Relaxed structures from a DFT study of AlH(CH3)2 adsorbed on Al/Rh-terminated RhAl(110) precovered with 15.8 Al per nm²

They can include metastable forms and reference structures, such as a clean host or a free molecule. Learned potentials proposed many of the starting structures, and made any amorphous part.

A slab (Al49C2H7Rh32), relaxed in rev-vdW-DF2 with the first 32 atoms held:
90
Lattice="10.3569 0 0 -3.4523 9.7646 0 0 0 27.5" pbc="T T F"
Rh 0.863 1.221 6
Al 3.452 1.221 6
Rh 6.042 1.221 6
Al 8.631 1.221 6
Al 0 3.662 6
Rh 2.589 3.662 6
Al 5.178 3.662 6
Rh 7.768 3.662 6
Rh -0.863 6.103 6
Al 1.726 6.103 6
Rh 4.315 6.103 6
Al 6.905 6.103 6
Al -1.726 8.544 6
Rh 0.863 8.544 6
Al 3.452 8.544 6
Rh 6.042 8.544 6
Al 0 0 8.114
Rh 2.589 0 8.114
Al 5.178 0 8.114
Rh 7.768 0 8.114
Rh -0.863 2.441 8.114
Al 1.726 2.441 8.114
Rh 4.315 2.441 8.114
Al 6.905 2.441 8.114
Al -1.726 4.882 8.114
Rh 0.863 4.882 8.114
Al 3.452 4.882 8.114
Rh 6.042 4.882 8.114
Rh -2.589 7.324 8.114
Al 0 7.324 8.114
Rh 2.589 7.324 8.114
Al 5.179 7.324 8.114
Rh 0.84 1.234 10.222
Al 3.45 1.218 10.205
Rh 6.071 1.208 10.206
Al -0.012 3.652 10.237
Rh 2.59 3.662 10.183
Al 5.196 3.67 10.245
Rh 7.774 3.658 10.245
Rh -0.891 6.112 10.202
Al 1.732 6.111 10.207
Rh 4.334 6.094 10.224
Al -1.742 8.539 10.246
Rh 0.863 8.544 10.189
Rh 6.039 8.544 10.238
Al 8.634 1.217 10.293
Al 6.9 6.101 10.29
Al 3.465 8.546 10.257
Rh 2.591 0.015 12.317
Al 10.341 0.024 12.326
Rh 4.325 2.41 12.283
Al 6.928 2.404 12.322
Al 1.762 2.496 12.329
Al 3.442 4.831 12.326
Rh 0.858 4.913 12.271
Al 8.607 4.921 12.321
Al -0.003 7.344 12.298
Rh 2.572 7.311 12.345
Al 5.191 7.291 12.331
Al 1.721 9.745 12.302
Rh -0.819 2.491 12.536
Rh 6.023 4.842 12.508
Rh -2.579 7.346 12.474
Rh 4.306 9.738 12.491
Al 3.399 1.256 14.417
Al 1.819 5.967 14.42
Al -0.16 4.216 14.517
Al 5.352 3.025 14.558
Al 3.664 7.9 14.619
Al -1.904 9.092 14.575
Al 6.318 0.575 14.823
Al 0.601 1.762 14.775
Al 4.62 5.464 14.843
Al -1.136 6.654 14.802
Al 0.891 8.482 14.809
Al 8.218 2.409 14.906
Al 7.302 4.824 14.937
Al 6.536 7.299 14.893
Al 5.566 9.721 14.906
Al 2.661 3.602 15.434
H 2.217 3.633 17.103
Al 0.45 3.455 17.219
H 0.761 0.865 17.685
H 0.232 6.01 17.691
H -1.317 5.185 17.998
C 0.213 1.71 18.129
C -0.223 5.092 18.095
H 9.505 1.431 18.18
H 0.576 1.829 19.165
H 0.007 5.047 19.174

A slab (Al49C2H7Rh32), relaxed in rev-vdW-DF2 with the first 32 atoms held:
90
Lattice="10.3569 0 0 -3.4523 9.7646 0 0 0 27.5" pbc="T T F"
Rh 0.863 1.221 6
Al 3.452 1.221 6
Rh 6.042 1.221 6
Al 8.631 1.221 6
Al 0 3.662 6
Rh 2.589 3.662 6
Al 5.178 3.662 6
Rh 7.768 3.662 6
Rh -0.863 6.103 6
Al 1.726 6.103 6
Rh 4.315 6.103 6
Al 6.905 6.103 6
Al -1.726 8.544 6
Rh 0.863 8.544 6
Al 3.452 8.544 6
Rh 6.042 8.544 6
Al 0 0 8.114
Rh 2.589 0 8.114
Al 5.178 0 8.114
Rh 7.768 0 8.114
Rh -0.863 2.441 8.114
Al 1.726 2.441 8.114
Rh 4.315 2.441 8.114
Al 6.905 2.441 8.114
Al -1.726 4.882 8.114
Rh 0.863 4.882 8.114
Al 3.452 4.882 8.114
Rh 6.042 4.882 8.114
Rh -2.589 7.324 8.114
Al 0 7.324 8.114
Rh 2.589 7.324 8.114
Al 5.179 7.324 8.114
Rh 0.84 1.232 10.204
Al 3.455 1.224 10.206
Rh 6.052 1.214 10.222
Rh 2.593 3.66 10.193
Rh 7.77 3.663 10.236
Rh -0.875 6.109 10.224
Al 1.722 6.096 10.212
Rh 4.341 6.093 10.203
Al -1.742 8.533 10.246
Rh 0.858 8.546 10.185
Rh 6.039 8.544 10.237
Al 3.462 8.554 10.239
Al 8.626 1.223 10.285
Al -0.009 3.661 10.253
Al 5.193 3.666 10.25
Al 6.911 6.105 10.289
Rh 2.582 0.032 12.293
Al 10.323 0.034 12.313
Rh 4.303 2.426 12.344
Al 6.926 2.413 12.32
Al 1.725 2.457 12.298
Al -1.733 4.916 12.328
Al 3.46 4.874 12.301
Rh 2.594 7.296 12.277
Al 5.2 7.289 12.323
Al 0.017 7.368 12.334
Al 1.698 9.705 12.335
Rh 0.885 4.886 12.353
Rh -0.85 2.473 12.466
Rh 6.03 4.856 12.472
Rh -2.562 7.363 12.498
Rh 4.282 9.727 12.483
Al 3.508 1.172 14.422
Al 1.658 6.232 14.426
Al 3.615 7.982 14.543
Al -1.934 9.182 14.533
Al 5.396 3.117 14.561
Al -0.218 4.338 14.642
Al 6.355 0.669 14.771
Al 0.553 1.872 14.788
Al 2.55 3.711 14.787
Al 4.586 5.537 14.833
Al 9.016 0.023 14.902
Al 8.25 2.506 14.89
Al 7.292 4.935 14.873
Al -1.141 6.793 14.88
Al 6.508 7.386 14.929
Al 0.946 8.594 15.459
H 0.733 8.948 17.131
Al 3.548 0.869 17.188
H 5.999 1.703 17.657
H -2.305 9.709 17.698
H 1.208 1.707 17.927
H 4.808 2.966 18.017
C 1.777 0.771 18.059
C 4.996 1.881 18.075
H 1.923 0.634 19.143
H 5.03 1.605 19.143

A slab (Al49C2H7Rh32), relaxed in rev-vdW-DF2 with the first 32 atoms held:
90
Lattice="10.3569 0 0 -3.4523 9.7646 0 0 0 27.5" pbc="T T F"
Rh 0.863 1.221 6
Al 3.452 1.221 6
Rh 6.042 1.221 6
Al 8.631 1.221 6
Al 0 3.662 6
Rh 2.589 3.662 6
Al 5.178 3.662 6
Rh 7.768 3.662 6
Rh -0.863 6.103 6
Al 1.726 6.103 6
Rh 4.315 6.103 6
Al 6.905 6.103 6
Al -1.726 8.544 6
Rh 0.863 8.544 6
Al 3.452 8.544 6
Rh 6.042 8.544 6
Al 0 0 8.114
Rh 2.589 0 8.114
Al 5.178 0 8.114
Rh 7.768 0 8.114
Rh -0.863 2.441 8.114
Al 1.726 2.441 8.114
Rh 4.315 2.441 8.114
Al 6.905 2.441 8.114
Al -1.726 4.882 8.114
Rh 0.863 4.882 8.114
Al 3.452 4.882 8.114
Rh 6.042 4.882 8.114
Rh -2.589 7.324 8.114
Al 0 7.324 8.114
Rh 2.589 7.324 8.114
Al 5.179 7.324 8.114
Rh 0.837 1.231 10.203
Al 3.457 1.228 10.212
Rh 6.053 1.214 10.224
Rh 2.585 3.664 10.193
Rh 7.766 3.66 10.236
Rh -0.873 6.11 10.223
Al 1.723 6.099 10.206
Rh 4.339 6.092 10.205
Al -1.736 8.535 10.239
Rh 0.868 8.542 10.185
Rh 6.044 8.544 10.237
Al 3.468 8.555 10.246
Al 8.625 1.219 10.289
Al -0.015 3.658 10.251
Al 5.187 3.663 10.253
Al 6.91 6.101 10.286
Rh 2.584 0.028 12.276
Al 10.334 0.034 12.324
Al 6.911 2.408 12.327
Al 1.718 2.45 12.3
Rh 0.876 4.898 12.345
Al 3.453 4.867 12.299
Al 8.609 4.911 12.32
Rh 2.597 7.293 12.292
Al 5.212 7.29 12.313
Al 0.028 7.384 12.335
Al 1.709 9.72 12.335
Rh 4.294 2.437 12.352
Rh -0.852 2.467 12.472
Rh 6.028 4.851 12.467
Rh -2.556 7.362 12.482
Rh 4.287 9.725 12.498
Al 3.52 1.095 14.426
Al 1.671 6.152 14.422
Al 3.658 7.911 14.531
Al -1.889 9.108 14.543
Al 5.397 2.989 14.638
Al -0.218 4.209 14.564
Al 0.59 1.789 14.83
Al 2.627 3.615 14.789
Al 4.624 5.455 14.791
Al -1.176 6.657 14.77
Al 6.319 0.535 14.881
Al 8.243 2.391 14.87
Al 7.285 4.82 14.892
Al 6.519 7.303 14.9
Al 5.574 9.705 14.932
Al 0.783 8.497 15.456
H 0.995 8.143 17.128
Al 1.621 6.457 17.188
H -0.836 5.638 17.665
H 4.025 7.378 17.69
H 3.959 5.618 17.939
H 0.351 4.364 18.014
C 0.169 5.45 18.075
C 3.392 6.557 18.06
H 0.147 5.724 19.144
H 3.249 6.707 19.144

A slab (Al49C2H7Rh32), relaxed in rev-vdW-DF2 with the first 32 atoms held:
90
Lattice="10.3569 0 0 -3.4523 9.7646 0 0 0 27.5" pbc="T T F"
Rh 0.863 1.221 6
Al 3.452 1.221 6
Rh 6.042 1.221 6
Al 8.631 1.221 6
Al 0 3.662 6
Rh 2.589 3.662 6
Al 5.178 3.662 6
Rh 7.768 3.662 6
Rh -0.863 6.103 6
Al 1.726 6.103 6
Rh 4.315 6.103 6
Al 6.905 6.103 6
Al -1.726 8.544 6
Rh 0.863 8.544 6
Al 3.452 8.544 6
Rh 6.042 8.544 6
Al 0 0 8.114
Rh 2.589 0 8.114
Al 5.178 0 8.114
Rh 7.768 0 8.114
Rh -0.863 2.441 8.114
Al 1.726 2.441 8.114
Rh 4.315 2.441 8.114
Al 6.905 2.441 8.114
Al -1.726 4.882 8.114
Rh 0.863 4.882 8.114
Al 3.452 4.882 8.114
Rh 6.042 4.882 8.114
Rh -2.589 7.324 8.114
Al 0 7.324 8.114
Rh 2.589 7.324 8.114
Al 5.179 7.324 8.114
Rh 0.833 1.233 10.206
Al 3.455 1.224 10.205
Rh 6.065 1.207 10.222
Rh 2.589 3.662 10.189
Al 5.195 3.667 10.247
Rh 7.77 3.662 10.238
Rh -0.882 6.112 10.224
Al 1.72 6.095 10.207
Rh 4.344 6.094 10.202
Al -1.744 8.535 10.245
Rh 0.862 8.544 10.183
Rh 6.035 8.548 10.245
Al 3.464 8.553 10.238
Al 8.627 1.224 10.293
Al -0.013 3.66 10.256
Al 6.909 6.105 10.29
Rh 2.579 0.031 12.282
Al 10.333 0.038 12.322
Rh 4.313 2.426 12.318
Al 6.92 2.417 12.327
Al 1.73 2.461 12.302
Al -1.739 4.915 12.33
Rh 0.88 4.895 12.344
Al 3.454 4.862 12.298
Rh 2.594 7.293 12.271
Al 5.202 7.285 12.321
Al 0.009 7.375 12.326
Al 1.69 9.71 12.329
Rh -0.854 2.467 12.491
Rh 6.031 4.859 12.474
Rh -2.571 7.364 12.507
Rh 4.271 9.714 12.536
Al 3.505 1.184 14.417
Al 1.633 6.237 14.419
Al 3.611 7.988 14.517
Al 5.356 3.111 14.577
Al -0.212 4.302 14.617
Al -1.9 9.178 14.557
Al 6.303 0.676 14.777
Al 0.588 1.864 14.823
Al 2.561 3.722 14.809
Al 4.589 5.551 14.801
Al -1.168 6.739 14.843
Al 9.043 0.029 14.905
Al 8.243 2.482 14.907
Al 7.273 4.904 14.893
Al 6.508 7.379 14.938
Al 0.789 8.601 15.432
H 1.228 8.567 17.102
Al 2.996 8.735 17.22
H 6.147 1.56 17.691
H 3.192 6.178 17.686
H 4.749 6.987 17.991
C 6.693 0.712 18.133
C 3.656 7.09 18.091
H 7.759 0.988 18.183
H 6.331 0.591 19.169
H 3.429 7.135 19.17

A slab (Al49C2H7Rh32), relaxed in rev-vdW-DF2 with the first 32 atoms held:
90
Lattice="10.3569 0 0 -3.4523 9.7646 0 0 0 27.5" pbc="T T F"
Rh 0.863 1.221 6
Al 3.452 1.221 6
Rh 6.042 1.221 6
Al 8.631 1.221 6
Al 0 3.662 6
Rh 2.589 3.662 6
Al 5.178 3.662 6
Rh 7.768 3.662 6
Rh -0.863 6.103 6
Al 1.726 6.103 6
Rh 4.315 6.103 6
Al 6.905 6.103 6
Al -1.726 8.544 6
Rh 0.863 8.544 6
Al 3.452 8.544 6
Rh 6.042 8.544 6
Al 0 0 8.114
Rh 2.589 0 8.114
Al 5.178 0 8.114
Rh 7.768 0 8.114
Rh -0.863 2.441 8.114
Al 1.726 2.441 8.114
Rh 4.315 2.441 8.114
Al 6.905 2.441 8.114
Al -1.726 4.882 8.114
Rh 0.863 4.882 8.114
Al 3.452 4.882 8.114
Rh 6.042 4.882 8.114
Rh -2.589 7.324 8.114
Al 0 7.324 8.114
Rh 2.589 7.324 8.114
Al 5.179 7.324 8.114
Rh 0.867 1.218 10.193
Rh 6.043 1.222 10.236
Al -0.004 3.655 10.211
Rh 2.615 3.651 10.203
Rh 7.756 3.668 10.224
Rh -0.868 6.105 10.185
Al 1.736 6.112 10.239
Rh 4.312 6.103 10.237
Al 6.889 6.092 10.246
Al -1.723 8.547 10.206
Rh 0.873 8.537 10.223
Rh 6.018 8.555 10.204
Al 3.467 1.225 10.251
Al 8.622 1.219 10.253
Al 5.184 3.663 10.289
Al 3.447 8.546 10.286
Al -0.001 0.015 12.299
Al 1.734 2.432 12.3
Al 6.898 2.474 12.327
Al 3.475 4.848 12.323
Al -1.708 4.927 12.335
Rh 0.868 4.854 12.276
Al -0.027 7.263 12.335
Rh -2.597 7.354 12.292
Al 5.145 7.356 12.313
Rh -0.876 9.749 12.347
Al 1.748 9.735 12.321
Rh -0.842 2.445 12.351
Rh 7.781 0.031 12.467
Rh 4.305 2.414 12.472
Rh 6.07 4.921 12.497
Rh 2.556 7.284 12.483
Al -0.065 3.781 14.425
Al -1.668 8.489 14.423
Al 1.891 5.535 14.543
Al 6.7 6.732 14.53
Al 3.672 0.669 14.566
Al 8.414 1.888 14.636
Al 0.829 1.262 14.789
Al 2.864 3.09 14.83
Al 1.178 7.986 14.773
Al 5.735 9.188 14.791
Al 6.526 0.058 14.892
Al 5.568 2.487 14.871
Al 7.492 4.343 14.881
Al 4.785 4.939 14.933
Al 3.84 7.34 14.9
Al -0.78 6.142 15.454
H -0.994 6.491 17.126
Al -1.636 8.172 17.188
H 6.322 7.231 17.68
H 0.811 9.013 17.674
H 6.377 8.989 17.939
H 3.064 0.508 18.028
C 6.949 8.053 18.055
C -0.196 9.188 18.084
H 7.093 7.897 19.138
H -0.172 8.909 19.151
